Simulation summary

tetragonal sodium copper tantalum selenide NaCu23Ta8Se32 in P-42m by r2SCANh → theoretical band-gap energy (incl. SOC) 2.38 eV, mass density 6.02 g/cm^3, ΔE vs. competing phases 12 meV atom⁻¹
triclinic Bi7Ti16SbO44 in P1 by r2SCANh → theoretical band-gap energy (incl. SOC) 3.35 eV, mass density 6.14 g/cm^3, ΔE vs. competing phases 7 meV atom⁻¹
triclinic lutetium bismuth oxide LuBi15O24 in P1 by r2SCANh → theoretical band-gap energy (incl. SOC) 3.35 eV, mass density 8.79 g/cm^3, ΔE vs. competing phases 32 meV atom⁻¹
BiIn7As8S32 in I-4 by HSEsol → theoretical band-gap energy (incl. SOC) 1.91 eV, mass density 3.54 g/cm^3, ΔE vs. competing phases 93 meV atom⁻¹
tetragonal TlAg3Cu4Al8Te16 in I-4 by HSEsol → theoretical band-gap energy (incl. SOC) 0.56 eV, mass density 5.43 g/cm^3, ΔE vs. competing phases 60 meV atom⁻¹
triclinic yttrium bismuth oxide YBi15O24 in P1 by r2SCANh → theoretical band-gap energy (incl. SOC) 3.36 eV, mass density 8.51 g/cm^3, ΔE vs. competing phases 33 meV atom⁻¹
tetragonal NaAg7Ta4Nb4O24 in I4mm by hybrid DFT (HSE06) → theoretical band-gap energy (incl. SOC) 2.81 eV, mass density 7.59 g/cm^3, ΔE vs. competing phases 42 meV atom⁻¹
rhombohedral calcium platinum oxide Ca2Pt3O8 in R-3m, gap: HSE06, wavelength: 589, thickness: 500 by HSE06 (with r2SCAN's spin-orbit coupling added) → theoretical band-gap energy (incl. SOC) 2.97 eV, theoretical difference between the minimum direct and fundamental band gaps including spin–orbit coupling 0.16 eV
CdZn7Te8O32 in C2 by r2SCANh → theoretical band-gap energy (incl. SOC) 2.51 eV, mass density 6.46 g/cm^3, ΔE vs. competing phases 13 meV atom⁻¹
triclinic Ba8Pt8Te8SeO47 in P1 by r2SCANh → theoretical band-gap energy (incl. SOC) 3.10 eV, mass density 6.70 g/cm^3, ΔE vs. competing phases 31 meV atom⁻¹
triclinic Bi7Zn16InV8O48 in P1 by hybrid DFT (HSE06) → theoretical band-gap energy (incl. SOC) 3.82 eV
orthorhombic Sn7SiO16 in Immm by hybrid DFT (HSE06) → theoretical band-gap energy (incl. SOC) 3.00 eV
triclinic silver indium gallium oxide Ag8InGa7O16 in P1 by r2SCANh → theoretical band-gap energy (incl. SOC) 1.32 eV, mass density 6.45 g/cm^3, ΔE vs. competing phases 94 meV atom⁻¹
trigonal silver indium aluminum oxide Ag8InAl7O16 in P-3m1 by hybrid DFT (HSE06) → theoretical band-gap energy (incl. SOC) 2.64 eV, mass density 6.42 g/cm^3, ΔE vs. competing phases 35 meV atom⁻¹
monoclinic lead hafnium titanium oxide Pb5HfTi4O15 in Cm by hybrid DFT (HSE06) → theoretical band-gap energy (incl. SOC) 3.14 eV
monoclinic bismuth gallium niobium oxide BiGa3Nb12O36 in Cm by r2SCANh → theoretical band-gap energy (incl. SOC) 3.56 eV, mass density 5.43 g/cm^3, ΔE vs. competing phases 88 meV atom⁻¹